Simulation summary

r2SCAN meta-GGA run on Gd2ZrO5 (space group Cmcm) finished: bulk modulus B = 145 GPa
r2SCAN meta-GGA run on Mg₂AgAu₄Al (space group R3̄m) finished: bulk modulus B = 110 GPa